Calculated properties

gaseous Ru(C6H6)2, name: bis(benzene)ruthenium by r2SCAN-D4//ωB97X-D3(BJ) (remark: not checked against measurements; the ion is at best metastable; a dipole-bound anion wouldn't show in this basis) -> adiabatic electron affinity (the anion is rearranged) 0.22 eV
gaseous CH3CH2CH2CHOC(O)CH3 by ωB97M-V//ωB97X-D3(BJ) (remark: not checked against measurements) -> adiabatic electron affinity 0.56 eV
gaseous IrOCl3, name: trichlorooxoiridium by ωB97M-V//ωB97X-D3(BJ) (remark: not checked against measurements; a ground state's spin is unsure) -> adiabatic electron affinity 3.87 eV
gaseous SiF2ClI, name: chlorodifluoroiodosilane by CCSD(T)//ωB97X-D3(BJ) (remark: not checked against measurements) -> adiabatic electron affinity 0.90 eV, anion vertical detachment energy 2.64 eV
gaseous GeH(PMe3), name: hydrido(trimethylphosphine)germanium by ωB97M-V//ωB97X-D3(BJ) (remark: not checked against measurements) -> adiabatic electron affinity 0.32 eV
gaseous Mo(Me-amd), name: (N,N'-dimethylacetamidinato)molybdenum by CCSD(T)//ωB97X-D3(BJ) (remark: not checked against measurements; a ground state's spin is unsure) -> adiabatic electron affinity 0.52 eV, anion vertical detachment energy 0.77 eV
gaseous ZnMe(SiMe3), name: methyl(trimethylsilyl)zinc by B2GP-PLYP-D3(BJ)//ωB97X-D3(BJ) (remark: not checked against measurements; the ion is at best metastable) -> adiabatic electron affinity -0.32 eV, anion vertical detachment energy 0.20 eV
gaseous RuCl(CO)3, name: tricarbonylchlororuthenium by ωB97M-V//ωB97X-D3(BJ) (remark: not checked against measurements; unsure, as CCSD(T) disagrees) -> adiabatic electron affinity 2.56 eV
gaseous MgHEt, name: ethylhydridomagnesium by r2SCAN-D4//ωB97X-D3(BJ) (remark: not checked against measurements; the ion is at best metastable) -> adiabatic electron affinity 0.27 eV, anion vertical detachment energy 0.66 eV
gaseous AsH2I, name: iodoarsine by ωB97M-V//ωB97X-D3(BJ) (remark: not checked against measurements) -> adiabatic electron affinity 1.32 eV
gaseous BMe2Br, name: bromodimethylborane by CCSD(T)//ωB97X-D3(BJ) (remark: not checked against measurements; the ion is at best metastable) -> adiabatic electron affinity -0.19 eV, anion vertical detachment energy 0.67 eV
gaseous ZrMeCl2, name: dichloro(methyl)zirconium by r2SCAN-D4//ωB97X-D3(BJ) (remark: not checked against measurements; a ground state's spin is unsure) -> adiabatic electron affinity 1.01 eV, anion vertical detachment energy 1.07 eV
gaseous TeS, name: tellurium monosulfide by B2GP-PLYP-D3(BJ)//ωB97X-D3(BJ) -> adiabatic electron affinity 1.93 eV
gaseous CH3CH2SCH2CH2 by ωB97M-V//ωB97X-D3(BJ) (remark: not checked against measurements) -> adiabatic electron affinity (the anion is in loosely held pieces) 1.74 eV
gaseous OCFCO by ωB97M-V//ωB97X-D3(BJ) (remark: not checked against measurements) -> adiabatic electron affinity (the anion is in loosely held pieces) 2.45 eV
gaseous Ag, name: silver atom by ωB97M-V//ωB97X-D3(BJ) (remark: not checked against measurements) -> adiabatic electron affinity 1.09 eV
gaseous SiFCl2I, name: dichlorofluoroiodosilane by r2SCAN-D4//ωB97X-D3(BJ) (remark: not checked against measurements) -> adiabatic electron affinity 1.27 eV, anion vertical detachment energy 2.79 eV
gaseous AlEt2Cl, name: chlorodiethylaluminium by CCSD(T)//ωB97X-D3(BJ) (remark: not checked against measurements) -> adiabatic electron affinity 0.44 eV, anion vertical detachment energy 1.35 eV
gaseous GeCl2(dmp), name: dichloro(3-dimethylaminopropyl)germanium by ωB97M-V//ωB97X-D3(BJ) (remark: not checked against measurements) -> adiabatic electron affinity (the anion is rearranged) 2.60 eV
gaseous ZnEt(OtBu), name: (tert-butoxo)(ethyl)zinc by B2GP-PLYP-D3(BJ)//ωB97X-D3(BJ) (remark: not checked against measurements; the ion is at best metastable) -> adiabatic electron affinity -0.17 eV, anion vertical detachment energy 0.74 eV
gaseous ZnCl(CO), name: carbonylchlorozinc by ωB97M-V//ωB97X-D3(BJ) (remark: not checked against measurements; a ligand is only loosely held, with no true bond) -> adiabatic electron affinity 2.18 eV
gaseous BMe(AsH3), name: (arsine)(methyl)boron by B2GP-PLYP-D3(BJ)//ωB97X-D3(BJ) (remark: not checked against measurements; a ground state's spin is unsure; spin-contaminated; the ion is at best metastable) -> adiabatic electron affinity 0.10 eV
gaseous ZnEt2(NHMe2), name: (dimethylamine)diethylzinc by r2SCAN-D4//ωB97X-D3(BJ) (remark: not checked against measurements; the ion is at best metastable; a dipole-bound anion wouldn't show in this basis) -> adiabatic electron affinity (the anion is in loosely held pieces) -0.57 eV
gaseous Fe(CO)3(PH3), name: tricarbonyl(phosphine)iron by B2GP-PLYP-D3(BJ)//ωB97X-D3(BJ) (remark: not checked against measurements; the double hybrid and the other functionals disagree; a ground state's spin is unsure; spin-contaminated) -> adiabatic electron affinity 3.56 eV
gaseous InH(iPr), name: hydrido(isopropyl)indium by ωB97M-V//ωB97X-D3(BJ) (remark: not checked against measurements) -> adiabatic electron affinity 1.33 eV
gaseous GeCp, name: (cyclopentadienyl)germanium by ωB97M-V//ωB97X-D3(BJ) (remark: not checked against measurements) -> adiabatic electron affinity (the anion is rearranged) 0.59 eV
gaseous Ge(NCO)3, name: tris(isocyanato)germanium by ωB97M-V//ωB97X-D3(BJ) (remark: not checked against measurements) -> adiabatic electron affinity 4.00 eV
gaseous TiCl(NH2)2, name: diamidochlorotitanium by ωB97M-V//ωB97X-D3(BJ) (remark: not checked against measurements; a ground state's spin is unsure) -> adiabatic electron affinity 0.57 eV, anion vertical detachment energy 1.01 eV
gaseous C2H5Cl, name: chloroethane by PBE0-D3(BJ)//ωB97X-D3(BJ) (remark: not checked against measurements) -> adiabatic electron affinity (the anion is in loosely held pieces) 0.19 eV
gaseous CH3NHC(CH3)NCH2 by ωB97M-V//ωB97X-D3(BJ) (remark: not checked against measurements) -> adiabatic electron affinity 0.06 eV
gaseous CH3, name: methyl radical by r2SCAN-D4//ωB97X-D3(BJ) (remark: this method's mean absolute error is over its lab check's limit) -> adiabatic electron affinity -0.13 eV
gaseous TeO2F2, name: difluorodioxotellurium by PBE0-D3(BJ)//ωB97X-D3(BJ) (remark: this method's mean absolute error is over its lab check's limit) -> adiabatic electron affinity 3.40 eV